* Be2Al2Si2P5N (space group P1, #1): HSE06 hybrid DFT theoretical bandgap energy 1.72 eV
* GaAl5P5As (space group Cm, #8), +2% biaxial strain in the (001) plane: HSE06 hybrid DFT theoretical E_g (direct) 2.501 eV
* NbRhCu4 (space group F-43m), at 6 GPa: r²SCAN-L density of states N(E) averaged over approximately E_F ± 0.2 eV 0.312 states/eV per atom
* HfZrN2O (space group I4mm, #107): r2SCAN meta-GGA cell volume per atom 17.5 Å^3/atom
* Au5AgSi (space group P4/mmm, #123): r2SCAN meta-GGA phonon-limited basal-plane resistivity at 300 K 9.385 uOhm cm, ρ_c (phonon-limited, 300 K) 9.283 uOhm cm, electron-phonon coupling constant λ 0.417, mean free path l_e of conduction electrons at 300 K 12.02 nm
* Na3Ag2AuC6 (space group C2/m, #12): vdW-DF2 harmonic average of the effective mass of holes over crystal directions 1.051 m_0, ΔE_mix vs. P4/mmm NaAgC2 and P4/mmm NaAuC2 -2.633 meV/atom
* In4Ga2P3As3 (space group P3m1): r2SCAN meta-GGA harmonic average of the effective mass of holes over crystal directions 0.110 m_0
* Pd2AgSn2 (space group P-3m1, #164): r²SCAN+D3(BJ) cell volume per atom 19.3 Å^3/atom
* Al2Si2O7 (space group C2/m, #12): r²SCAN+D3(BJ)-ATM formation energy from the elements -3.10 eV per atom; vs experiment: Al2Si2O7 (metakaolinite): formation enthalpy -792.7 kcal/mol (298 K)
* CuNiGaAl (space group P4mm): HSE06 hybrid DFT lowest q = 0 optical phonon frequency ν_opt (minus sign if imaginary) 127.4 1/cm
* Sr2HfO4 (space group Pbam, #55), -1.5% biaxial strain in the (001) plane: r²SCAN+D3(BJ)-ATM theoretical bandgap energy 3.96 eV
* Cd2HgSeTe2 (space group Imm2, #44): PBEsol+D3(BJ) theoretical bandgap energy 0.21 eV